{"compound": "Ge", "space_group": "Fd-3m", "system": "in tension along [221], other stresses relaxed", "method": "r2SCAN", "spacing of the Ge-Ge neighbours stretched most by the load at 27.5% strain in tension [Å]": 3.181}
{"compound": "gaseous Sn(O2CH)2", "system": "name: bis(formato)tin", "method": "ωB97M-V//ωB97X-D3(BJ)", "weight of O-centered 2p orbitals in the vertical-ionization hole orbital [%]": 34, "weight of Sn-centered 5s orbitals in the vertical-ionization hole orbital [%]": 32, "weight of Sn-centered 5p orbitals in the vertical-ionization hole orbital [%]": 25, "weight of H-centered 1s orbitals in the vertical-ionization hole orbital [%]": 4, "root-mean-square radius of the orbital emptied on vertical ionisation [Å]": 2.1}
{"compound": "EuGe2-type barium disilicide", "system": "r2SCAN structure", "method": "r2SCAN + Boltzmann transport with a constant mean free path", "remark": "this method missed its lab check; the bands' parts of the mean Hall coefficient nearly cancel, so unequal scattering could change even its sign", "ordinary low-field Hall coefficient RH for B ∥ a at 295 K (negative for electrons) [×10⁻¹⁰ m³/C]": -0.153, "normal Hall coefficient at 295 K in a weak magnetic field parallel to c (negative for n-type conduction) [×10⁻¹⁰ m³/C]": -3.25, "ordinary Hall effect (OHE) coefficient averaged over orientations at 295 K (weak field, negative for electrons) [×10⁻¹⁰ m³/C]": -1.19}
{"compound": "beta-zirconium monosilicide", "space_group": "Cmcm", "system": "(111) top surface, current in that plane and perpendicular to [1-10], single crystal with fully diffuse surfaces", "method": "r2SCAN + a Boltzmann size-effect model", "remark": "not checked against measurements; its bulk resistivity comes from a calculation that missed its lab check", "295 K resistivity of a square nanowire, 5 nm × 5 nm cross-section [micro-ohm cm]": 49.7, "295 K resistivity of a square nanowire, 10 nm × 10 nm cross-section [micro-ohm cm]": 31.3, "295 K resistivity of a square nanowire, 20 nm × 20 nm cross-section [micro-ohm cm]": 21.8}
{"compound": "amorphous InGaZnO4 generated with a cooling rate of 270 K/ps", "system": "Ga atom (bonded to 4 O; 3.88 Å from the defect) at an O vacancy (charge +2; the missing O was bonded to 1 In and 2 Zn; nearest metals Zn at 1.9 Å, Zn at 2.3 Å, In at 2.4 Å, Zn at 3.3 Å and In at 3.3 Å)", "method": "LAK on r2SCAN geometries", "remark": "such values missed their lab check; a learned potential made the glass", "C_Q (e²qQ/h) of ⁷¹Ga [MHz]": 19.9}
{"compound": "reaction Al(Me-amd)* → Al* + Me-amd* on Rh(111)", "system": "Me-amd: N,N'-dimethylacetamidinate", "method": "rev-vdW-DF2", "Al–N distance in the transition state, breaking bond [Å]": 2.55, "ν‡ (magnitude of the imaginary frequency, fixed slab) [1/cm]": 131, "total net Bader charge of the adsorbed species in the TS geometry [e]": 0.84, "ΔE_ZPE‡ for the forward reaction [eV]": 0.00}
{"compound": "β-Si3N4(0001) with 6.0 OH and 6.0 NH per nm²", "system": "tris(acetylacetonato)ruthenium adsorbed, 1.50 nm² cell, gas at 10 Pa", "method": "transition-state theory on optB88-vdW//r2SCAN+rVV10", "remark": "not checked against measurements; a lower, reacted state exists; the slab has a lower form", "log10 of the equilibrium site occupancy (fraction of sites) by the intact molecule at 250 °C, neglecting reactions": -5.5}
{"compound": "polar orthorhombic (Pca21) ZrO2 with Gd on 6.25% of the cation sites and compensating vacancies on 1.56% of the O sites", "system": "(111) film at -1% biaxial strain, one quasi-random Zr30Gd2O63 cell, uniform polarization reversal with the polar and spacer layers swapping roles", "method": "r2SCAN+rVV10", "remark": "this method missed its lab check; real films switch at far lower fields", "forward intrinsic coercive field (maximum-slope estimate from the switching path) [MV/cm]": 5.2, "intrinsic coercive field from the maximum slope of the switching path, backward [MV/cm]": 4.3}
{"compound": "amorphous phase of SiO2", "system": "one He atom, at one cell's lowest site, centred 3.05 Å from the nearest atom of the undisturbed glass, closest contact He to O 3.05 Å", "method": "rev-vdW-DF2 on r2SCAN+rVV10 geometries", "remark": "not checked against measurements; a learned potential made the glass", "E(host + dissolved gas) − E(host) − E(free gas) [eV]": -0.05}
{"compound": "gas-phase ion-pair production with cation rearrangement (e⁻ + CoHCl2 → CoHCl⁺ + Cl⁻ + e⁻)", "method": "CCSD(T)//ωB97X-D3(BJ)", "remark": "not checked against measurements; spin-contaminated", "thermochemical threshold at 0 K [eV]": 7.99}
{"compound": "dissociation of adsorbed Al(CH2CHCH2) into Al* and CH2CHCH2* on Al/Co-terminated CoAl(110)", "method": "optB88-vdW//rev-vdW-DF2", "remark": "the same calculation in rev-vdW-DF2 missed its lab check", "Ea from the adsorbed reactant [eV]": 0.74}
{"compound": "Zr2Ni2Sn", "space_group": "P4/mbm", "system": "r2SCAN structure", "method": "r2SCAN + Boltzmann transport with a constant mean free path", "remark": "this method missed its lab check; the mean Hall coefficient's sign depends on the scattering that is assumed; so anisotropic that a polycrystal's value can lie far from the mean", "ordinary low-field Hall coefficient RH for B ∥ a at 295 K (negative for electrons) [×10⁻¹⁰ m³/C]": 0.710, "normal Hall coefficient at 295 K in a weak magnetic field parallel to c (negative for n-type conduction) [×10⁻¹⁰ m³/C]": 4.57, "ordinary Hall effect (OHE) coefficient averaged over orientations at 295 K (weak field, negative for electrons) [×10⁻¹⁰ m³/C]": 2.00}
{"compound": "rutile-phase TiO2", "system": "(111) film strained 25% of the way to the lattice of RhO2, space group C2/m", "method": "r2SCAN+rVV10", "remark": "not checked against measurements; its symmetry isn't settled", "⟨Ti–X⟩ bond length [Å]": 1.952, "smallest nearest-neighbor distance around Ti [Å]": 1.926, "Ti effective coordination number": 6, "largest Ti displacement magnitude u_max from ideal positions [Å]": 0.04, "largest O displacement magnitude u_max from ideal positions [Å]": 0.01}
{"compound": "c-indium oxide", "system": "Cr replacing In (Cr(In)), C2-symmetric In site, charge +1, 2 unpaired electrons", "method": "HSE06", "d(Cr–O) for the 2 closest O atoms [Å]": 1.90, "spring constant along the Cr–O axis for each of the 2 nearest O atoms [eV/Å²]": 4.2, "Cr–O distance (3rd to 4th nearest O atoms) [Å]": 1.92, "Cr–O stretching force constant for the 3rd to 4th nearest O atoms [eV/Å²]": 3.7, "d(Cr–O) for the 5th–6th nearest O atoms [Å]": 2.11, "k_stretch(Cr–O) for the 5th–6th nearest O [eV/Å²]": 0.1}
{"compound": "amorphous SiO2 network averaging 1/6 OH group per Si atom (model stoichiometry Si36O75H6)", "system": "reaction Si-OH + HCl → Si-Cl + H2O of one molecule with one Si-OH bond, at one 1.62 Å bond picked as typical, with the attacked Si bonded to 4 O, and the leaving O to 1 H and 1 Si at an angle of 115° to the bond", "method": "transition-state theory on r2SCAN+rVV10", "remark": "not checked against measurements; the glass is a bond-switching model; rough, as the saddle's unstable mode wasn't resolved; leaves out any barrier to the bond's final parting; no tunnelling or back reaction", "decadic logarithm of the kinetic prefactor in s⁻¹ with the zero-point vibrational term at 900 °C": 11.6}
{"compound": "Si dangling bond with mixed back-bonding (two C, one N) near nitrided-SiO2-covered 4H-SiC(11-20)", "system": "0.6 Å into the 4H-SiC from interface 2, total charge 0, reaction: Si• + H2O → Si-OH + H", "method": "r2SCAN", "remark": "one path at one site in one model; the bonds that change differ from those named; an end point may not be fully relaxed; the reactants have a lower arrangement; not checked against measurements", "forward reaction barrier [eV]": 0.84, "energy difference between final and initial states, E_f − Ei [eV]": 0.06}
{"compound": "the first transition state in the aqueous cleavage of the Hf-O bond of Hf(OH)3-OSi(OH)3 (a cluster model of a silicate of Hf) by HF2⁻", "system": "3 further explicit waters, etchant at 1 mol/L, a path on which the metal first binds the new group; at this point: Hf-F forms", "method": "ωB97M-V/SMD//B3LYP-D4", "Wiberg bond order (WBO) of the hafnium–oxygen bond to the leaving group": 0.70, "intrinsic atomic orbital (IAO) charge on the Hf center [e]": 1.73, "intrinsic atomic orbital (IAO) charge of the departing oxygen [e]": -0.98, "WBI of the forming Hf–F bond": 0.10}
{"compound": "zinc-blende GaSb", "space_group": "F-43m", "system": "interstitial Mo, with the pure elements as reservoirs", "method": "r2SCAN+rVV10 with HSE06 band edges", "remark": "an unsure finite-size correction; a lower state may be missing; not checked against measurements", "defect formation energy at mid-gap [eV]": 3.40, "ground-state defect charge for EF − EV = Eg/2 [e]": 0.00}
{"compound": "an isolated pair of neutral Ru and Te atoms", "system": "lowest electronic state found, head-on collision, by centre-of-mass energy", "method": "scalar-relativistic LDA", "remark": "not checked against measurements", "classical turning point at 1 eV [Å]": 1.843, "classical turning point at 3 eV [Å]": 1.782, "classical turning point at 10 eV [Å]": 1.651, "classical turning point at 30 eV [Å]": 1.467, "classical turning point at 100 eV [Å]": 1.214, "classical turning point at 300 eV [Å]": 0.963}
{"compound": "gas-phase dissociative ionization e⁻ + Si(CH2Ph)F3 → Si(CH2Ph)F2⁺ (rearranged) + F + 2 e⁻", "method": "B2GP-PLYP-D3(BJ)//ωB97X-D3(BJ)", "remark": "not checked against measurements", "thermochemical threshold at 0 K [eV]": 13.76}
{"compound": "C11b Ti2Pd", "system": "r2SCAN structure", "method": "HSE06", "resistivity–mean free path product for transport along a, constant-λ approximation [×10⁻¹⁶ Ω m²]": 9.70, "(ρ₀λ)_c, constant mean free path [×10⁻¹⁶ Ω m²]": 16.0, "resistivity-mean free path product ρλ in the constant-λ approximation (from the orientationally averaged conductivity) [×10⁻¹⁶ Ω m²]": 11.2}
{"compound": "indium gallium oxide (amorphous, 1 In per 1 Ga)", "system": "In atom (bonded to 6 O; 2.85 Å from the defect) at an O vacancy holding one H (charge +1; as H on metal; the missing O was bonded to 2 In and 2 Ga; nearest metals In at 2.2 Å, Ga at 2.4 Å, Ga at 2.4 Å, In at 2.8 Å and Ga at 3.4 Å)", "method": "LAK on r2SCAN geometries", "remark": "such values missed their lab check, which had only other elements; a learned potential made the glass", "¹¹⁵In C_Q [MHz]": -299}
{"compound": "nitrogen in-diffusion at Cu(111)", "system": "2.0 N atoms/nm², from its most stable site up to 2.15 Å deep to that 2.15 to 4.3 Å deep", "method": "rev-vdW-DF2", "overall barrier height excluding zero-point energy [eV]": 1.68, "ZPE correction to Ea [eV]": -0.01, "prefactor of the rate constant at 300 °C [s⁻¹]": 6.2e+12}
{"compound": "the reaction Ti(N(CH3)2)4* → Ti(CH3NCH2)(N(CH3)2)3* + H* on Al-terminated Al3Ti(110)", "method": "RPBE//rev-vdW-DF2", "remark": "the barrier may be too low, as DFT didn't follow the whole path; the reactant is unbound in this method, so this means little", "Ea from the adsorbed reactant [eV]": 1.23}